Computed values

r²SCAN predicts that monoclinic SnGaPt2(001) surface (space group P2_1/m, No. 11) (outermost layer Sn, subsurface 2 Pt) has a half the trace of the surface stress tensor (tensile positive) of 0.5 N/m.
r²SCAN+U+rVV10 predicts that triclinic InMnF3(001) surface (space group P-1, No. 2) (outermost layer In, subsurface F) has a half the trace of the surface stress tensor (tensile positive) of 1.0 N/m.
r²SCAN gives triclinic Cu9O20P4H2(010) surface (space group P-1, No. 2) (outermost layer O, subsurface CuO) a half the trace of the surface stress tensor (tensile positive) of 0.7 N/m.
r²SCAN predicts that tetragonal Pd2LaSi2(001) surface (space group I4/mmm, No. 139) (outermost layer a half layer of La, subsurface Si) has a half the trace of the surface stress tensor (tensile positive) of 1.1 N/m.
r²SCAN predicts that the (100) surface of CeOs4B4 (space group P42/n) (ending in half a plane of Ce over Os) has a half the trace of the surface stress tensor (tensile positive) of -0.5 N/m.
r²SCAN+rVV10 predicts that trigonal AlGeTe3(10-11) surface (space group P-31m, No. 162) (outermost layer Te, subsurface Ge) has a half the trace of the surface stress tensor (tensile positive) of 0.1 N/m.
r²SCAN predicts that tetragonal PdCoTi2(100) surface (space group P4/mmm, No. 123) (outermost layer a half layer of CoPd, subsurface 2 Ti) has a half the trace of the surface stress tensor (tensile positive) of 1.6 N/m.
r²SCAN predicts that the (010) surface of MnB4 (space group Pnnm) (ending in B over B and Mn) has a half the trace of the surface stress tensor (tensile positive) of 5.3 N/m.
r²SCAN predicts that the (10-10) surface of ErMg2 (space group P63/mmc) (ending in half a plane of Mg over 2 Mg and Er2Mg) has a half the trace of the surface stress tensor (tensile positive) of 0.6 N/m.
r²SCAN predicts that hexagonal InPt2Y(10-12) surface (space group P6_3/mmc, No. 194) (outermost layer Pt, subsurface YPt) has a half the trace of the surface stress tensor (tensile positive) of 0.6 N/m.
r²SCAN+U gives monoclinic FeCaO2Cl(001) surface (space group C2/m, No. 12) (outermost layer Cl, subsurface Ca) a half the trace of the surface stress tensor (tensile positive) of 0.8 N/m.
r²SCAN gives tetragonal ZnBaSbF(102) surface (space group P4/nmm, No. 129) (outermost layer ZnF, subsurface Sb) a half the trace of the surface stress tensor (tensile positive) of 0.7 N/m.
r²SCAN gives the (001) surface of Sc2WO6 (space group P42/mnm) (ending in Sc over 2 O) a half the trace of the surface stress tensor (tensile positive) of 1.0 N/m.
r²SCAN gives the (130) facet of pinchite (Hg5O4Cl2) (outermost layer Cl, subsurface HgO2) a half the trace of the surface stress tensor (tensile positive) of 0.6 N/m.
r²SCAN+rVV10 gives triclinic C14H14CuN4O8(100) surface (space group P-1, No. 2) (outermost layer H (out of OH), subsurface a half layer of H, a half layer of C, C, a half layer of H, a half layer of H, N, N, a half layer of C, C, C, a half layer of H, H, O (out of OH) and CO) a half the trace of the surface stress tensor (tensile positive) of 0.0 N/m.
r²SCAN predicts that orthorhombic Sn4Pd2CaSr(010) surface (space group Amm2, No. 38) (outermost layer Sn4Pd2CaSr, subsurface Sn4Pd2CaSr) has a half the trace of the surface stress tensor (tensile positive) of 1.4 N/m.